Relaxed structures from a DFT study of Ta on Ti's site at the prismatic ⟨a⟩ edge dislocation in Ti (P63/mmc)

They can include metastable forms and reference structures, such as a clean host or a free molecule. Learned potentials proposed many of the starting structures, and made any amorphous part.

The defect in the dipole's cell (TaTi647), relaxed in PBEsol with the first 426 atoms held:
648
Lattice="39.0903 0 0 1.3669 30.2865 0 0 0 9.1859" pbc="T T T"
Ti 35.373 1.464 0.001
Ti 38.375 1.549 0.001
Ti 2.349 1.72 0.001
Ti 5.351 1.794 0.001
Ti 8.366 1.8 0.001
Ti 11.387 1.804 0.001
Ti 14.396 1.802 0.001
Ti 36.849 3.979 0.001
Ti 0.764 4.079 0.001
Ti 3.854 4.269 0.001
Ti 6.862 4.295 0.001
Ti 9.87 4.295 0.001
Ti 12.877 4.305 0.001
Ti 38.282 6.525 0.001
Ti 2.228 6.642 0.002
Ti 5.391 6.898 0.001
Ti 8.375 6.884 0.002
Ti 11.351 6.891 0.001
Ti 36.578 9 0.001
Ti 39.423 9.109 0.001
Ti 3.113 9.296 0.001
Ti 5.839 9.607 0.001
Ti 8.523 9.632 0
Ti 11.192 9.638 0.001
Ti 37.869 11.627 0.001
Ti 1.561 11.802 0.001
Ti 4.327 12.024 0.001
Ti 7.117 12.158 0
Ti 9.85 12.176 0
Ti 12.583 12.172 0
Ti 36.386 14.142 0.001
Ti 39.161 14.312 0.001
Ti 2.85 14.49 0
Ti 5.649 14.619 0
Ti 14.035 14.642 0
Ti 8.451 14.713 0
Ti 11.234 14.721 0
Ti 34.924 16.655 0.001
Ti 37.693 16.821 0.001
Ti 1.383 16.986 0.001
Ti 4.19 17.102 0
Ti 15.478 17.134 0
Ti 7.008 17.199 0
Ti 12.66 17.216 0
Ti 9.834 17.254 0
Ti 30.769 19.231 0.002
Ti 33.468 19.152 0.001
Ti 36.209 19.306 0.001
Ti 19.756 19.527 0.001
Ti 38.987 19.47 0.001
Ti 2.712 19.585 0
Ti 16.933 19.626 0.001
Ti 5.546 19.679 0
Ti 8.393 19.742 0
Ti 14.098 19.705 0
Ti 11.25 19.751 0
Ti 34.741 21.741 0.002
Ti 24.06 21.888 0.001
Ti 32.104 21.859 0
Ti 37.467 21.936 0.001
Ti 1.205 22.046 0.001
Ti 21.252 21.999 0.001
Ti 4.048 22.139 0
Ti 18.423 22.095 0.001
Ti 6.919 22.209 0
Ti 9.806 22.24 0
Ti 12.693 22.23 0
Ti 15.567 22.177 0
Ti 26.202 24.34 0.001
Ti 35.342 24.343 0.001
Ti 29.25 24.415 0.001
Ti 32.283 24.418 0.001
Ti 23.085 24.453 0.001
Ti 38.474 24.483 0.001
Ti 2.381 24.583 0.001
Ti 17.145 24.63 0.001
Ti 20.098 24.551 0.001
Ti 5.343 24.656 0.001
Ti 8.299 24.703 0.001
Ti 11.252 24.716 0.001
Ti 14.201 24.69 0
Ti 24.738 26.79 0.001
Ti 27.73 26.785 0.001
Ti 30.761 26.802 0.001
Ti 33.795 26.784 0.001
Ti 36.793 26.791 0.001
Ti 21.702 26.948 0.001
Ti 39.858 26.967 0.001
Ti 3.774 27.076 0.001
Ti 6.763 27.138 0.001
Ti 15.732 27.129 0.001
Ti 18.709 27.059 0.001
Ti 9.754 27.17 0.001
Ti 12.748 27.167 0.001
Ti 32.27 29.225 0.001
Ti 35.273 29.254 0.001
Ti 38.268 29.313 0.001
Ti 2.236 29.48 0.001
Ti 20.234 29.476 0.001
Ti 5.241 29.573 0.001
Ti 8.236 29.614 0.001
Ti 11.249 29.623 0.001
Ti 14.257 29.614 0.001
Ti 17.243 29.571 0.001
Ti 33.896 0.686 2.298
Ti 36.899 0.769 2.298
Ti 0.867 0.935 2.298
Ti 3.864 1.004 2.298
Ti 6.856 1.041 2.298
Ti 9.875 1.048 2.298
Ti 12.889 1.037 2.298
Ti 15.872 0.995 2.297
Ti 35.368 3.178 2.298
Ti 38.373 3.281 2.298
Ti 2.346 3.454 2.298
Ti 5.339 3.489 2.298
Ti 8.357 3.471 2.298
Ti 11.383 3.473 2.298
Ti 14.395 3.491 2.297
Ti 36.776 5.669 2.298
Ti 0.678 5.772 2.298
Ti 3.771 5.925 2.298
Ti 6.843 5.861 2.298
Ti 9.865 5.852 2.298
Ti 12.887 5.869 2.298
Ti 38.002 8.199 2.298
Ti 1.756 8.311 2.298
Ti 7.156 8.42 2.299
Ti 9.861 8.409 2.297
Ti 12.566 8.43 2.298
Ti 4.507 8.522 2.297
Ti 36.501 10.655 2.298
Ti 39.325 10.765 2.298
Ti 3.027 10.933 2.298
Ti 8.491 11.031 2.296
Ti 11.216 11.036 2.297
Ti 5.783 11.106 2.297
Ti 37.844 13.247 2.298
Ti 1.539 13.408 2.297
Ti 4.312 13.583 2.297
Ti 7.101 13.678 2.296
Ti 9.845 13.676 2.296
Ti 12.59 13.691 2.296
Ti 36.382 15.738 2.298
Ti 39.16 15.911 2.297
Ti 2.842 16.089 2.297
Ti 5.642 16.208 2.297
Ti 14.029 16.231 2.296
Ti 8.444 16.283 2.297
Ti 11.225 16.29 2.296
Ti 32.136 18.089 2.298
Ti 34.911 18.2 2.297
Ti 37.671 18.414 2.297
Ti 1.352 18.601 2.297
Ti 4.16 18.729 2.297
Ti 18.306 18.656 2.297
Ti 6.988 18.82 2.297
Ti 12.653 18.835 2.297
Ti 15.484 18.76 2.297
Ti 9.82 18.866 2.297
Ti 28.109 20.615 2.298
Ti 30.764 20.632 2.299
Ti 33.42 20.626 2.297
Ti 25.404 20.86 2.297
Ti 36.125 20.921 2.298
Ti 22.653 21.05 2.297
Ti 38.881 21.12 2.297
Ti 2.621 21.239 2.297
Ti 19.839 21.173 2.297
Ti 5.482 21.335 2.297
Ti 16.987 21.277 2.297
Ti 8.358 21.395 2.297
Ti 11.242 21.402 2.297
Ti 14.12 21.357 2.297
Ti 27.789 23.342 2.298
Ti 30.766 23.388 2.298
Ti 33.743 23.352 2.298
Ti 24.649 23.554 2.298
Ti 36.908 23.605 2.297
Ti 21.61 23.662 2.297
Ti 39.953 23.716 2.297
Ti 3.851 23.811 2.297
Ti 15.668 23.847 2.297
Ti 18.626 23.76 2.297
Ti 6.816 23.886 2.297
Ti 9.772 23.919 2.297
Ti 12.721 23.905 2.297
Ti 26.248 25.973 2.297
Ti 29.251 25.974 2.297
Ti 32.269 25.979 2.297
Ti 35.276 25.988 2.297
Ti 23.175 26.125 2.297
Ti 20.179 26.227 2.297
Ti 38.375 26.168 2.297
Ti 2.291 26.268 2.297
Ti 5.279 26.346 2.297
Ti 17.201 26.312 2.297
Ti 8.265 26.399 2.297
Ti 11.247 26.414 2.297
Ti 14.226 26.38 2.297
Ti 30.754 28.475 2.297
Ti 33.778 28.474 2.297
Ti 36.784 28.528 2.297
Ti 21.695 28.668 2.297
Ti 39.85 28.698 2.297
Ti 3.764 28.789 2.297
Ti 6.75 28.849 2.297
Ti 15.731 28.833 2.297
Ti 18.706 28.764 2.297
Ti 9.744 28.885 2.297
Ti 12.745 28.879 2.297
Ti 35.373 1.464 4.594
Ti 38.375 1.549 4.594
Ti 2.349 1.72 4.594
Ti 5.351 1.794 4.594
Ti 8.366 1.8 4.594
Ti 11.387 1.803 4.594
Ti 14.396 1.802 4.594
Ti 36.849 3.979 4.594
Ti 0.764 4.079 4.594
Ti 3.854 4.269 4.594
Ti 6.862 4.295 4.594
Ti 9.87 4.295 4.594
Ti 12.877 4.305 4.594
Ti 38.282 6.525 4.594
Ti 2.228 6.642 4.595
Ti 5.39 6.898 4.594
Ti 8.375 6.884 4.595
Ti 11.351 6.89 4.594
Ti 36.578 9 4.594
Ti 39.423 9.109 4.594
Ti 3.113 9.296 4.594
Ti 5.839 9.607 4.594
Ti 8.523 9.632 4.593
Ti 11.192 9.638 4.594
Ti 37.869 11.626 4.594
Ti 1.561 11.802 4.594
Ti 4.327 12.024 4.593
Ti 7.117 12.158 4.593
Ti 9.85 12.176 4.593
Ti 12.583 12.172 4.593
Ti 36.386 14.142 4.594
Ti 39.161 14.313 4.594
Ti 2.85 14.49 4.593
Ti 5.649 14.619 4.593
Ti 14.035 14.642 4.593
Ti 8.451 14.714 4.593
Ti 11.234 14.721 4.593
Ti 34.924 16.655 4.594
Ti 37.693 16.821 4.594
Ti 1.383 16.986 4.594
Ti 4.19 17.102 4.593
Ti 15.478 17.134 4.593
Ti 7.008 17.199 4.593
Ti 12.66 17.216 4.593
Ti 9.834 17.254 4.593
Ti 30.769 19.231 4.595
Ti 33.469 19.152 4.594
Ti 36.209 19.306 4.594
Ti 19.756 19.527 4.594
Ti 38.987 19.47 4.594
Ti 2.712 19.585 4.593
Ti 16.933 19.626 4.593
Ti 5.546 19.679 4.593
Ti 8.393 19.742 4.593
Ti 14.098 19.705 4.593
Ti 11.25 19.751 4.593
Ti 26.777 21.735 4.591
Ti 34.741 21.741 4.595
Ti 24.06 21.888 4.594
Ti 29.419 21.854 4.593
Ti 32.104 21.858 4.592
Ti 37.467 21.935 4.594
Ti 1.205 22.046 4.594
Ti 21.252 21.999 4.594
Ti 4.048 22.139 4.593
Ti 18.423 22.095 4.593
Ti 6.919 22.209 4.593
Ti 9.806 22.24 4.593
Ti 12.693 22.23 4.593
Ti 15.567 22.177 4.593
Ti 26.202 24.34 4.594
Ti 35.342 24.343 4.594
Ti 29.249 24.415 4.594
Ti 32.283 24.418 4.594
Ti 23.085 24.453 4.594
Ti 38.474 24.483 4.594
Ti 2.381 24.582 4.593
Ti 17.145 24.63 4.593
Ti 20.098 24.551 4.594
Ti 5.343 24.656 4.594
Ti 8.299 24.703 4.593
Ti 11.252 24.716 4.593
Ti 14.201 24.69 4.593
Ti 24.738 26.79 4.594
Ti 27.73 26.785 4.594
Ti 30.761 26.802 4.594
Ti 33.795 26.784 4.594
Ti 36.793 26.791 4.594
Ti 21.702 26.948 4.594
Ti 39.858 26.967 4.594
Ti 3.774 27.076 4.594
Ti 6.763 27.138 4.594
Ti 15.732 27.129 4.594
Ti 18.709 27.059 4.594
Ti 9.754 27.17 4.594
Ti 12.748 27.167 4.594
Ti 32.27 29.225 4.594
Ti 35.273 29.254 4.594
Ti 38.268 29.313 4.594
Ti 2.236 29.48 4.594
Ti 20.234 29.476 4.594
Ti 5.241 29.573 4.594
Ti 8.236 29.614 4.594
Ti 11.249 29.623 4.594
Ti 14.257 29.615 4.594
Ti 17.243 29.571 4.594
Ti 33.896 0.685 6.891
Ti 36.899 0.769 6.89
Ti 0.867 0.935 6.891
Ti 3.864 1.004 6.89
Ti 6.856 1.041 6.891
Ti 9.875 1.048 6.891
Ti 12.889 1.037 6.89
Ti 15.872 0.995 6.89
Ti 35.368 3.178 6.891
Ti 38.373 3.281 6.891
Ti 2.346 3.454 6.891
Ti 5.339 3.489 6.891
Ti 8.357 3.471 6.891
Ti 11.383 3.473 6.891
Ti 14.395 3.491 6.89
Ti 36.776 5.669 6.891
Ti 0.678 5.773 6.891
Ti 3.771 5.925 6.891
Ti 6.843 5.861 6.89
Ti 9.865 5.852 6.891
Ti 12.887 5.869 6.891
Ti 38.002 8.199 6.891
Ti 1.756 8.311 6.891
Ti 7.156 8.42 6.893
Ti 9.861 8.409 6.89
Ti 12.566 8.43 6.89
Ti 4.507 8.522 6.89
Ti 36.501 10.655 6.891
Ti 39.325 10.765 6.891
Ti 3.027 10.933 6.891
Ti 8.491 11.031 6.889
Ti 11.216 11.037 6.89
Ti 5.783 11.106 6.89
Ti 37.844 13.247 6.891
Ti 1.539 13.408 6.89
Ti 4.312 13.583 6.89
Ti 7.101 13.678 6.889
Ti 9.845 13.676 6.89
Ti 12.59 13.691 6.889
Ti 36.382 15.738 6.891
Ti 39.16 15.911 6.89
Ti 2.842 16.089 6.89
Ti 5.642 16.209 6.89
Ti 14.029 16.231 6.89
Ti 8.444 16.283 6.89
Ti 11.226 16.29 6.89
Ti 32.136 18.089 6.891
Ti 34.912 18.2 6.89
Ti 37.67 18.414 6.89
Ti 1.352 18.601 6.89
Ti 4.16 18.729 6.89
Ti 18.306 18.656 6.89
Ti 6.988 18.82 6.89
Ti 12.653 18.835 6.89
Ti 15.484 18.76 6.89
Ti 9.82 18.866 6.89
Ti 28.108 20.614 6.891
Ti 30.764 20.632 6.891
Ti 33.42 20.626 6.89
Ti 25.404 20.861 6.89
Ti 36.125 20.92 6.891
Ti 22.653 21.05 6.89
Ti 38.881 21.12 6.891
Ti 2.621 21.239 6.89
Ti 19.839 21.173 6.89
Ti 5.482 21.335 6.89
Ti 16.987 21.277 6.89
Ti 8.358 21.395 6.89
Ti 11.242 21.402 6.89
Ti 14.12 21.357 6.89
Ti 27.79 23.342 6.891
Ti 30.766 23.387 6.891
Ti 33.743 23.352 6.891
Ti 24.649 23.554 6.891
Ti 36.907 23.605 6.89
Ti 21.61 23.662 6.89
Ti 39.953 23.716 6.89
Ti 3.851 23.811 6.89
Ti 15.668 23.847 6.89
Ti 18.626 23.76 6.89
Ti 6.816 23.886 6.89
Ti 9.772 23.919 6.89
Ti 12.721 23.905 6.89
Ti 26.248 25.973 6.89
Ti 29.251 25.974 6.89
Ti 32.269 25.979 6.89
Ti 35.276 25.987 6.89
Ti 23.175 26.124 6.89
Ti 20.179 26.227 6.89
Ti 38.375 26.168 6.89
Ti 2.291 26.268 6.89
Ti 5.279 26.346 6.89
Ti 17.201 26.312 6.89
Ti 8.265 26.399 6.89
Ti 11.247 26.414 6.89
Ti 14.226 26.38 6.89
Ti 30.754 28.475 6.89
Ti 33.778 28.474 6.89
Ti 36.784 28.528 6.89
Ti 21.695 28.668 6.89
Ti 39.85 28.698 6.89
Ti 3.764 28.789 6.89
Ti 6.75 28.849 6.89
Ti 15.731 28.832 6.89
Ti 18.706 28.764 6.89
Ti 9.744 28.885 6.89
Ti 12.745 28.879 6.89
Ti 26.777 21.735 9.185
Ti 29.419 21.854 9.185
Ti 26.391 1.419 0.001
Ti 29.387 1.386 0.001
Ti 32.385 1.411 0.001
Ti 23.41 1.48 0.001
Ti 20.424 1.57 0.001
Ti 17.387 1.731 0.001
Ti 24.912 3.93 0.001
Ti 27.892 3.876 0.001
Ti 30.874 3.868 0.001
Ti 33.861 3.909 0.001
Ti 21.936 4.011 0.001
Ti 18.945 4.115 0.001
Ti 15.878 4.289 0.001
Ti 26.434 6.402 0.001
Ti 29.383 6.361 0.001
Ti 32.336 6.374 0.002
Ti 35.302 6.436 0.001
Ti 23.468 6.479 0.001
Ti 20.503 6.571 0.001
Ti 17.482 6.684 0.001
Ti 14.333 6.919 0.001
Ti 27.946 8.885 0.002
Ti 30.828 8.876 0.001
Ti 33.712 8.913 0.001
Ta 25.075 8.97 0.001
Ti 22.214 9.055 0.001
Ti 19.379 9.169 0.001
Ti 16.602 9.344 0.001
Ti 13.875 9.627 0.001
Ti 29.385 11.418 0.001
Ti 32.224 11.429 0.001
Ti 26.546 11.494 0.001
Ti 35.054 11.508 0.001
Ti 23.736 11.591 0.002
Ti 20.924 11.702 0.001
Ti 18.142 11.863 0.001
Ti 15.373 12.057 0
Ti 27.992 14.015 0.002
Ti 30.788 13.971 0.002
Ti 33.586 14.031 0.001
Ti 25.19 14.112 0.002
Ti 22.401 14.234 0.001
Ti 19.621 14.385 0.001
Ti 16.836 14.531 0.001
Ti 26.632 16.63 0.002
Ti 29.411 16.57 0.002
Ti 32.143 16.572 0.002
Ti 23.858 16.76 0.002
Ti 21.081 16.905 0.001
Ti 18.287 17.034 0.001
Ti 28.067 19.149 0.002
Ti 25.328 19.262 0.001
Ti 22.557 19.407 0.001
Ti 29.244 29.226 0.001
Ti 23.264 29.32 0.001
Ti 26.247 29.258 0.001
Ti 24.876 0.684 2.297
Ti 27.874 0.655 2.297
Ti 30.894 0.655 2.297
Ti 21.884 0.765 2.297
Ti 18.853 0.92 2.297
Ti 26.385 3.129 2.297
Ti 29.38 3.103 2.297
Ti 32.376 3.125 2.298
Ti 23.402 3.187 2.297
Ti 20.411 3.29 2.297
Ti 17.376 3.454 2.297
Ti 24.948 5.613 2.296
Ti 27.902 5.571 2.297
Ti 30.854 5.567 2.299
Ti 33.814 5.604 2.298
Ti 21.995 5.69 2.297
Ti 19.022 5.796 2.298
Ti 15.949 5.94 2.297
Ti 29.381 8.041 2.298
Ti 23.629 8.139 2.313
Ti 26.497 8.068 2.314
Ti 32.268 8.056 2.297
Ti 35.149 8.111 2.298
Ti 20.789 8.236 2.297
Ti 17.959 8.35 2.297
Ti 15.214 8.545 2.297
Ti 27.945 10.547 2.294
Ti 30.802 10.532 2.298
Ti 25.104 10.617 2.315
Ti 33.66 10.57 2.298
Ti 22.28 10.708 2.295
Ti 19.47 10.82 2.296
Ti 16.683 10.976 2.297
Ti 13.925 11.125 2.297
Ti 29.371 13.036 2.297
Ti 32.209 13.05 2.297
Ti 26.548 13.107 2.299
Ti 35.032 13.135 2.298
Ti 23.738 13.205 2.298
Ti 20.942 13.32 2.296
Ti 18.16 13.466 2.297
Ti 15.382 13.615 2.297
Ti 30.78 15.541 2.298
Ti 27.981 15.596 2.297
Ti 33.584 15.615 2.298
Ti 25.184 15.698 2.299
Ti 22.397 15.837 2.297
Ti 19.62 15.991 2.297
Ti 16.835 16.131 2.297
Ti 29.409 18.083 2.298
Ti 26.639 18.169 2.299
Ti 23.875 18.348 2.297
Ti 21.102 18.517 2.297
Ti 24.736 28.515 2.297
Ti 27.734 28.469 2.297
Ti 26.391 1.418 4.594
Ti 29.387 1.386 4.594
Ti 32.386 1.411 4.594
Ti 23.41 1.48 4.594
Ti 20.423 1.569 4.594
Ti 17.387 1.73 4.594
Ti 24.912 3.928 4.594
Ti 27.896 3.873 4.594
Ti 30.873 3.867 4.594
Ti 33.861 3.91 4.594
Ti 21.933 4.009 4.594
Ti 18.946 4.114 4.594
Ti 15.878 4.289 4.594
Ti 26.428 6.386 4.594
Ti 29.376 6.364 4.594
Ti 32.337 6.375 4.594
Ti 35.302 6.436 4.594
Ti 23.474 6.465 4.593
Ti 20.509 6.575 4.594
Ti 17.481 6.685 4.594
Ti 14.333 6.919 4.594
Ti 27.952 8.901 4.594
Ti 30.832 8.875 4.594
Ti 33.712 8.913 4.594
Ti 25.072 8.96 4.594
Ti 22.209 9.067 4.594
Ti 19.376 9.169 4.594
Ti 16.602 9.343 4.594
Ti 13.875 9.627 4.594
Ti 29.385 11.419 4.594
Ti 32.224 11.43 4.594
Ti 26.563 11.486 4.594
Ti 35.054 11.508 4.594
Ti 23.721 11.588 4.594
Ti 20.923 11.705 4.594
Ti 18.142 11.862 4.594
Ti 15.372 12.057 4.593
Ti 27.994 14.02 4.594
Ti 30.788 13.97 4.594
Ti 33.585 14.031 4.594
Ti 25.189 14.104 4.595
Ti 22.399 14.237 4.594
Ti 19.621 14.385 4.593
Ti 16.836 14.531 4.593
Ti 26.633 16.629 4.595
Ti 29.411 16.571 4.595
Ti 32.144 16.572 4.595
Ti 23.858 16.761 4.594
Ti 21.081 16.905 4.594
Ti 18.287 17.034 4.593
Ti 28.067 19.15 4.595
Ti 25.328 19.262 4.594
Ti 22.557 19.407 4.594
Ti 29.244 29.226 4.594
Ti 23.264 29.32 4.594
Ti 26.247 29.257 4.594
Ti 24.876 0.684 6.89
Ti 27.874 0.655 6.89
Ti 30.894 0.655 6.891
Ti 21.884 0.765 6.89
Ti 18.853 0.92 6.89
Ti 26.385 3.129 6.891
Ti 29.379 3.103 6.891
Ti 32.377 3.125 6.891
Ti 23.402 3.186 6.891
Ti 20.411 3.29 6.891
Ti 17.376 3.454 6.89
Ti 24.948 5.613 6.892
Ti 27.902 5.571 6.891
Ti 30.854 5.567 6.889
Ti 33.814 5.604 6.891
Ti 21.996 5.69 6.891
Ti 19.022 5.796 6.889
Ti 15.949 5.94 6.89
Ti 29.381 8.041 6.89
Ti 23.629 8.138 6.875
Ti 26.498 8.069 6.875
Ti 32.268 8.056 6.892
Ti 35.149 8.111 6.891
Ti 20.788 8.236 6.891
Ti 17.959 8.35 6.891
Ti 15.214 8.545 6.891
Ti 27.945 10.547 6.895
Ti 30.802 10.532 6.891
Ti 25.103 10.619 6.873
Ti 33.66 10.57 6.891
Ti 22.281 10.709 6.893
Ti 19.47 10.82 6.89
Ti 16.682 10.976 6.89
Ti 13.925 11.125 6.89
Ti 29.37 13.036 6.892
Ti 32.209 13.05 6.891
Ti 26.549 13.108 6.89
Ti 35.032 13.135 6.891
Ti 23.738 13.203 6.89
Ti 20.942 13.321 6.891
Ti 18.16 13.466 6.89
Ti 15.382 13.615 6.89
Ti 30.78 15.541 6.89
Ti 27.981 15.595 6.892
Ti 33.584 15.616 6.891
Ti 25.184 15.699 6.889
Ti 22.398 15.837 6.891
Ti 19.62 15.991 6.89
Ti 16.835 16.131 6.89
Ti 29.408 18.083 6.891
Ti 26.639 18.169 6.891
Ti 23.875 18.348 6.89
Ti 21.102 18.517 6.89
Ti 24.735 28.515 6.89
Ti 27.734 28.469 6.89

The defect in the perfect supercell (TaTi255), relaxed in PBEsol with the first 38 atoms held:
256
Lattice="23.2114 0 0 11.6057 20.1017 0 0 0 9.1859" pbc="T T T"
Ti 11.606 1.675 0
Ti 11.606 6.701 0
Ti 10.155 9.213 0
Ti 13.056 9.213 0
Ti 17.409 11.726 0
Ti 29.014 11.726 0
Ti 21.761 14.239 0
Ti 24.662 14.239 0
Ti 23.212 16.751 0
Ti 11.606 3.35 2.297
Ti 11.606 8.376 2.297
Ti 7.254 10.888 2.297
Ti 15.958 10.888 2.297
Ti 20.31 13.401 2.297
Ti 23.212 13.401 2.297
Ti 26.113 13.401 2.297
Ti 21.761 15.914 2.297
Ti 24.662 15.914 2.297
Ti 23.212 18.427 2.297
Ti 11.606 1.675 4.593
Ti 11.606 6.701 4.593
Ti 10.155 9.213 4.593
Ti 13.056 9.213 4.593
Ti 17.409 11.726 4.593
Ti 29.014 11.726 4.593
Ti 21.761 14.239 4.593
Ti 24.662 14.239 4.593
Ti 23.212 16.751 4.593
Ti 11.606 3.35 6.889
Ti 11.606 8.376 6.889
Ti 7.254 10.888 6.889
Ti 15.958 10.888 6.889
Ti 20.31 13.401 6.889
Ti 23.212 13.401 6.889
Ti 26.113 13.401 6.889
Ti 21.761 15.914 6.889
Ti 24.662 15.914 6.889
Ti 23.212 18.427 6.889
Ti 2.903 1.671 0.001
Ti 5.804 1.675 0
Ti 8.706 1.675 0
Ti 14.507 1.676 0
Ti 17.41 1.676 0
Ti 20.31 1.667 0
Ta 23.209 1.676 0
Ti 4.354 4.189 0.001
Ti 7.255 4.188 0.001
Ti 10.157 4.188 0
Ti 13.058 4.188 0
Ti 15.959 4.188 0
Ti 18.86 4.189 0
Ti 21.768 4.193 0.001
Ti 24.659 4.192 -0.001
Ti 5.804 6.702 0
Ti 8.705 6.7 0
Ti 14.508 6.701 0
Ti 17.41 6.702 0
Ti 20.312 6.701 0
Ti 23.211 6.702 0
Ti 26.115 6.702 0
Ti 7.255 9.214 0
Ti 15.958 9.214 0
Ti 18.86 9.214 0
Ti 21.762 9.215 0
Ti 24.663 9.213 0
Ti 27.565 9.215 0
Ti 8.705 11.727 0
Ti 11.607 11.726 0
Ti 14.508 11.726 0
Ti 20.31 11.727 0
Ti 23.212 11.727 0
Ti 26.114 11.727 0
Ti 10.156 14.239 0
Ti 13.058 14.239 0
Ti 15.959 14.238 0
Ti 18.86 14.239 0
Ti 27.564 14.239 0
Ti 30.466 14.238 0
Ti 11.607 16.752 0.001
Ti 14.509 16.752 0.001
Ti 17.41 16.752 0
Ti 20.311 16.752 0
Ti 26.114 16.752 0
Ti 29.015 16.752 0
Ti 31.917 16.752 0
Ti 13.064 19.267 0.001
Ti 15.959 19.265 0
Ti 18.86 19.264 0
Ti 21.762 19.264 0
Ti 24.664 19.264 0
Ti 27.565 19.265 0
Ti 30.465 19.263 0
Ti 33.361 19.268 0
Ti 1.453 0.835 2.312
Ti 4.354 0.836 2.296
Ti 7.254 0.837 2.296
Ti 10.154 0.837 2.296
Ti 13.055 0.837 2.296
Ti 15.955 0.837 2.296
Ti 18.855 0.836 2.297
Ti 21.757 0.836 2.312
Ti 5.802 3.349 2.296
Ti 8.704 3.35 2.297
Ti 14.507 3.35 2.297
Ti 17.409 3.349 2.296
Ti 2.904 3.353 2.296
Ti 20.307 3.35 2.295
Ti 23.213 3.354 2.312
Ti 4.351 5.862 2.296
Ti 7.252 5.862 2.297
Ti 10.154 5.862 2.297
Ti 13.056 5.863 2.296
Ti 15.957 5.862 2.296
Ti 18.859 5.862 2.296
Ti 21.759 5.865 2.298
Ti 24.663 5.866 2.295
Ti 5.802 8.376 2.297
Ti 8.703 8.374 2.297
Ti 14.506 8.375 2.296
Ti 17.407 8.375 2.297
Ti 20.308 8.376 2.296
Ti 23.21 8.375 2.297
Ti 26.113 8.377 2.296
Ti 10.154 10.887 2.296
Ti 13.056 10.887 2.296
Ti 18.858 10.888 2.296
Ti 21.76 10.889 2.297
Ti 24.661 10.888 2.296
Ti 27.563 10.888 2.296
Ti 8.704 13.4 2.297
Ti 11.605 13.4 2.297
Ti 14.507 13.4 2.297
Ti 17.409 13.4 2.296
Ti 29.013 13.4 2.296
Ti 10.155 15.914 2.296
Ti 13.056 15.913 2.296
Ti 15.958 15.911 2.296
Ti 18.859 15.913 2.297
Ti 27.563 15.913 2.296
Ti 30.464 15.912 2.296
Ti 11.605 18.422 2.296
Ti 14.509 18.423 2.298
Ti 17.407 18.426 2.297
Ti 20.31 18.426 2.296
Ti 26.112 18.426 2.297
Ti 29.013 18.426 2.297
Ti 31.913 18.423 2.296
Ti 2.911 1.682 4.593
Ti 5.808 1.675 4.593
Ti 8.706 1.675 4.593
Ti 14.507 1.676 4.593
Ti 17.406 1.675 4.593
Ti 20.301 1.682 4.593
Ti 23.215 1.676 4.593
Ti 4.357 4.19 4.594
Ti 7.256 4.188 4.593
Ti 10.157 4.188 4.593
Ti 13.058 4.189 4.593
Ti 15.959 4.188 4.593
Ti 18.859 4.19 4.593
Ti 21.751 4.191 4.594
Ti 24.673 4.196 4.593
Ti 5.804 6.702 4.593
Ti 8.705 6.701 4.593
Ti 14.508 6.701 4.593
Ti 17.409 6.701 4.593
Ti 20.31 6.705 4.593
Ti 23.214 6.698 4.593
Ti 26.116 6.704 4.593
Ti 7.255 9.214 4.593
Ti 15.958 9.214 4.593
Ti 18.859 9.215 4.593
Ti 21.761 9.214 4.593
Ti 24.663 9.214 4.593
Ti 27.565 9.215 4.593
Ti 8.706 11.727 4.593
Ti 11.607 11.726 4.593
Ti 14.508 11.726 4.593
Ti 20.311 11.727 4.593
Ti 23.212 11.726 4.593
Ti 26.114 11.726 4.593
Ti 10.156 14.238 4.593
Ti 13.058 14.238 4.593
Ti 15.96 14.238 4.593
Ti 18.86 14.239 4.593
Ti 27.565 14.239 4.593
Ti 30.466 14.238 4.593
Ti 11.608 16.749 4.594
Ti 14.511 16.748 4.593
Ti 31.915 16.749 4.593
Ti 17.409 16.752 4.593
Ti 20.311 16.752 4.593
Ti 26.114 16.752 4.593
Ti 29.016 16.752 4.593
Ti 13.056 19.254 4.595
Ti 15.956 19.267 4.593
Ti 18.86 19.265 4.593
Ti 21.762 19.265 4.593
Ti 24.664 19.265 4.593
Ti 27.565 19.265 4.593
Ti 30.469 19.266 4.593
Ti 33.368 19.253 4.593
Ti 1.454 0.835 6.875
Ti 4.354 0.837 6.889
Ti 7.254 0.837 6.89
Ti 10.154 0.837 6.89
Ti 13.055 0.837 6.89
Ti 15.955 0.838 6.89
Ti 18.855 0.835 6.889
Ti 21.757 0.835 6.873
Ti 5.802 3.349 6.89
Ti 8.704 3.35 6.89
Ti 14.506 3.35 6.889
Ti 17.409 3.349 6.89
Ti 2.904 3.352 6.89
Ti 20.306 3.351 6.892
Ti 23.211 3.354 6.874
Ti 4.351 5.862 6.89
Ti 7.252 5.862 6.89
Ti 10.154 5.862 6.89
Ti 13.055 5.863 6.889
Ti 15.957 5.862 6.889
Ti 18.859 5.862 6.89
Ti 21.759 5.865 6.889
Ti 24.663 5.867 6.889
Ti 5.802 8.376 6.89
Ti 8.703 8.374 6.89
Ti 14.506 8.375 6.889
Ti 17.407 8.375 6.889
Ti 20.308 8.376 6.89
Ti 23.21 8.375 6.888
Ti 26.113 8.377 6.889
Ti 10.154 10.887 6.889
Ti 13.056 10.888 6.89
Ti 18.858 10.888 6.89
Ti 21.76 10.889 6.889
Ti 24.661 10.888 6.889
Ti 27.563 10.888 6.889
Ti 8.704 13.4 6.89
Ti 11.605 13.4 6.89
Ti 14.507 13.4 6.889
Ti 17.409 13.4 6.89
Ti 29.014 13.4 6.89
Ti 10.155 15.913 6.89
Ti 13.056 15.913 6.891
Ti 15.958 15.911 6.89
Ti 18.859 15.913 6.889
Ti 27.563 15.913 6.889
Ti 30.464 15.912 6.89
Ti 11.605 18.422 6.891
Ti 14.508 18.422 6.889
Ti 17.408 18.426 6.889
Ti 20.31 18.426 6.889
Ti 26.112 18.426 6.889
Ti 29.013 18.425 6.888
Ti 31.913 18.423 6.889
